First-principles data

At the DFT (r2SCAN) level, AgSr2Zn3 (Cm, monoclinic) shows an imaginary dielectric function ε_2 (interband only) at 3 eV of 7.2 and an imaginary dielectric function ε_2 (interband only) at 5 eV of 3.2.
According to DFT (r2SCAN), BaPtIn2Ge (I4mm) has an imaginary dielectric function ε_2 (interband only) at 3 eV of 10 and an imaginary dielectric function ε_2 (interband only) at 5 eV of 6.5.
According to DFT (r2SCAN), CeZn11 (I41/amd, tetragonal) has an imaginary dielectric function ε_2 (interband only) at 0.5 eV of 79, an imaginary dielectric function ε_2 (interband only) at 0.75 eV of 53, an imaginary dielectric function ε_2 (interband only) at 1 eV of 39, an imaginary dielectric function ε_2 (interband only) at 1.25 eV of 42, an imaginary dielectric function ε_2 (interband only) at 1.5 eV of 49 and an imaginary dielectric function ε_2 (interband only) at 2 eV of 36.
At the DFT (r2SCAN) level, LaIn3 (P63/mmc) shows an imaginary dielectric function ε_2 (interband only) at 0.5 eV of 84, an imaginary dielectric function ε_2 (interband only) at 0.75 eV of 74, an imaginary dielectric function ε_2 (interband only) at 1 eV of 65, an imaginary dielectric function ε_2 (interband only) at 1.25 eV of 56, an imaginary dielectric function ε_2 (interband only) at 1.5 eV of 39 and an imaginary dielectric function ε_2 (interband only) at 2 eV of 21.
At the DFT (r2SCAN) level, Cu4Sr3Zn4 (C2/m, monoclinic) shows an imaginary dielectric function ε_2 (interband only) at 3 eV of 4.8 and an imaginary dielectric function ε_2 (interband only) at 5 eV of 2.6.
At the r2SCAN+rVV10 level, AsScSr (I4/mmm, tetragonal) shows an imaginary dielectric function ε_2 (interband only) at 0.5 eV of 13, an imaginary dielectric function ε_2 (interband only) at 0.75 eV of 14, an imaginary dielectric function ε_2 (interband only) at 1 eV of 9.6, an imaginary dielectric function ε_2 (interband only) at 1.25 eV of 7.0, an imaginary dielectric function ε_2 (interband only) at 1.5 eV of 6.5 and an imaginary dielectric function ε_2 (interband only) at 2 eV of 3.0.
According to DFT (r2SCAN), CaAuSb (P63/mmc) has an imaginary dielectric function ε_2 (interband only) at 0.5 eV of 12, an imaginary dielectric function ε_2 (interband only) at 0.75 eV of 10, an imaginary dielectric function ε_2 (interband only) at 1 eV of 7.5, an imaginary dielectric function ε_2 (interband only) at 1.25 eV of 6.3, an imaginary dielectric function ε_2 (interband only) at 1.5 eV of 6.8 and an imaginary dielectric function ε_2 (interband only) at 2 eV of 23.
According to DFT (r2SCAN), Au4BiSn3Sr2 (P-4m2, tetragonal) has an imaginary dielectric function ε_2 (interband only) at 0.5 eV of 83, an imaginary dielectric function ε_2 (interband only) at 0.75 eV of 54, an imaginary dielectric function ε_2 (interband only) at 1 eV of 26, an imaginary dielectric function ε_2 (interband only) at 1.25 eV of 20, an imaginary dielectric function ε_2 (interband only) at 1.5 eV of 17 and an imaginary dielectric function ε_2 (interband only) at 2 eV of 14.
At the DFT (r2SCAN) level, NiGeP3 (Cc) shows an imaginary dielectric function ε_2 (interband only) at 0.5 eV of 32, an imaginary dielectric function ε_2 (interband only) at 0.75 eV of 31, an imaginary dielectric function ε_2 (interband only) at 1 eV of 27, an imaginary dielectric function ε_2 (interband only) at 1.25 eV of 17, an imaginary dielectric function ε_2 (interband only) at 1.5 eV of 13 and an imaginary dielectric function ε_2 (interband only) at 2 eV of 16.
According to DFT (r2SCAN), NbV2W (P4/mmm, tetragonal) has an imaginary dielectric function ε_2 (interband only) at 3 eV of 20 and an imaginary dielectric function ε_2 (interband only) at 5 eV of 20.
At the DFT (r2SCAN) level, W2Si (Fddd) shows an imaginary dielectric function ε_2 (interband only) at 0.5 eV of 113, an imaginary dielectric function ε_2 (interband only) at 0.75 eV of 71, an imaginary dielectric function ε_2 (interband only) at 1 eV of 51, an imaginary dielectric function ε_2 (interband only) at 1.25 eV of 38, an imaginary dielectric function ε_2 (interband only) at 1.5 eV of 28 and an imaginary dielectric function ε_2 (interband only) at 2 eV of 22.
At the DFT (r2SCAN) level, CaCoGa5 (P4/mmm) shows an imaginary dielectric function ε_2 (interband only) at 0.5 eV of 43, an imaginary dielectric function ε_2 (interband only) at 0.75 eV of 32, an imaginary dielectric function ε_2 (interband only) at 1 eV of 34, an imaginary dielectric function ε_2 (interband only) at 1.25 eV of 36, an imaginary dielectric function ε_2 (interband only) at 1.5 eV of 35 and an imaginary dielectric function ε_2 (interband only) at 2 eV of 30.
At the DFT (r2SCAN) level, Ag3Al (Imm2, orthorhombic) shows an imaginary dielectric function ε_2 (interband only) at 0.5 eV of 59, an imaginary dielectric function ε_2 (interband only) at 0.75 eV of 27, an imaginary dielectric function ε_2 (interband only) at 1 eV of 16, an imaginary dielectric function ε_2 (interband only) at 1.25 eV of 14, an imaginary dielectric function ε_2 (interband only) at 1.5 eV of 16 and an imaginary dielectric function ε_2 (interband only) at 2 eV of 12.
According to DFT (r2SCAN), MgPd6Te (P4/mmm, tetragonal) has an imaginary dielectric function ε_2 (interband only) at 0.5 eV of 75, an imaginary dielectric function ε_2 (interband only) at 0.75 eV of 55, an imaginary dielectric function ε_2 (interband only) at 1 eV of 36, an imaginary dielectric function ε_2 (interband only) at 1.25 eV of 38, an imaginary dielectric function ε_2 (interband only) at 1.5 eV of 34 and an imaginary dielectric function ε_2 (interband only) at 2 eV of 27.
According to DFT (r2SCAN), Ag2Zn (C2/m, monoclinic) has an imaginary dielectric function ε_2 (interband only) at 0.5 eV of 94, an imaginary dielectric function ε_2 (interband only) at 0.75 eV of 42, an imaginary dielectric function ε_2 (interband only) at 1 eV of 20, an imaginary dielectric function ε_2 (interband only) at 1.25 eV of 16, an imaginary dielectric function ε_2 (interband only) at 1.5 eV of 9.9 and an imaginary dielectric function ε_2 (interband only) at 2 eV of 4.6.
According to DFT (r2SCAN), BaAgO2 (P4/mmm) has an imaginary dielectric function ε_2 (interband only) at 3 eV of 1.6 and an imaginary dielectric function ε_2 (interband only) at 5 eV of 1.9.
At the r2SCAN+rVV10 level, Y2TeS (R3m) shows an imaginary dielectric function ε_2 (interband only) at 3 eV of 4.8 and an imaginary dielectric function ε_2 (interband only) at 5 eV of 6.8.
According to DFT (r2SCAN), AlB2Sc2 (Cmmm, orthorhombic) has an imaginary dielectric function ε_2 (interband only) at 3 eV of 14 and an imaginary dielectric function ε_2 (interband only) at 5 eV of 9.3.
At the DFT (r2SCAN) level, Ge5La3 (P-62c, hexagonal) shows an imaginary dielectric function ε_2 (interband only) at 3 eV of 13 and an imaginary dielectric function ε_2 (interband only) at 5 eV of 9.0.
At the r2SCAN+U level, LaW4O12 (Im-3m) shows an imaginary dielectric function ε_2 (interband only) at 0.5 eV of 16, an imaginary dielectric function ε_2 (interband only) at 0.75 eV of 3.4, an imaginary dielectric function ε_2 (interband only) at 1 eV of 1.4, an imaginary dielectric function ε_2 (interband only) at 1.25 eV of 0.64, an imaginary dielectric function ε_2 (interband only) at 1.5 eV of 0.33 and an imaginary dielectric function ε_2 (interband only) at 2 eV of 0.13.
According to DFT (r2SCAN), CuLaPd (P-6m2, hexagonal) has an imaginary dielectric function ε_2 (interband only) at 0.5 eV of 46, an imaginary dielectric function ε_2 (interband only) at 0.75 eV of 37, an imaginary dielectric function ε_2 (interband only) at 1 eV of 39, an imaginary dielectric function ε_2 (interband only) at 1.25 eV of 23, an imaginary dielectric function ε_2 (interband only) at 1.5 eV of 16 and an imaginary dielectric function ε_2 (interband only) at 2 eV of 13.
According to DFT (r2SCAN), Zr5InSb3 (P63/mcm) has an imaginary dielectric function ε_2 (interband only) at 0.5 eV of 66, an imaginary dielectric function ε_2 (interband only) at 0.75 eV of 53, an imaginary dielectric function ε_2 (interband only) at 1 eV of 40, an imaginary dielectric function ε_2 (interband only) at 1.25 eV of 34, an imaginary dielectric function ε_2 (interband only) at 1.5 eV of 28 and an imaginary dielectric function ε_2 (interband only) at 2 eV of 20.
At the DFT (r2SCAN) level, Au2Ba2Sn (C2/c, monoclinic) shows an imaginary dielectric function ε_2 (interband only) at 0.5 eV of 51, an imaginary dielectric function ε_2 (interband only) at 0.75 eV of 50, an imaginary dielectric function ε_2 (interband only) at 1 eV of 34, an imaginary dielectric function ε_2 (interband only) at 1.25 eV of 30, an imaginary dielectric function ε_2 (interband only) at 1.5 eV of 23 and an imaginary dielectric function ε_2 (interband only) at 2 eV of 13.
At the DFT (r2SCAN) level, MoRhTiV (F-43m, cubic) shows an imaginary dielectric function ε_2 (interband only) at 3 eV of 25 and an imaginary dielectric function ε_2 (interband only) at 5 eV of 12.